Computed values

At the DFT-r2SCAN level, a C dangling-bond center (C occupying an outermost-layer Si site, three back bonds to C) near the interface in model 4 of SiO₂ on the (0001) and (000-1) faces of 4H-SiC (0.9 Å into the 4H-SiC from interface 1, the Si face, (0001), of 4H-SiC against SiO2, total charge +1, reaction: C-H + H on an anion → bare C + H2) (remark: one path at one site in one model; the reactants have a lower arrangement; only H's modes are counted; the same calculation in HSE06 missed its lab check) shows a zero-point energy of the transition state minus that of the reactant state, with hydrogen of -0.261 eV, a ZPE(TS) − ZPE(initial state), D isotope of -0.184 eV, a change in reverse barrier height due to zero-point energy, H case of -0.007 eV, a ZPE(transition state) − ZPE(final state) for deuterium of -0.005 eV, a zero-point vibrational energy (ZPVE) correction to the energy of reaction, with H of -0.253 eV and a ZPE(final state) − ZPE(initial state), D isotope of -0.179 eV.